crystal & space group & system & method & density of states within about 0.2 eV of the Fermi level [states/eV per atom] \\
\hline
Ta$_{3}$W$_{3}$Ti$_{2}$ & Immm, No. 71 & pressurized to 8 GPa & r2SCAN+D3(BJ)-ATM & 0.975 \\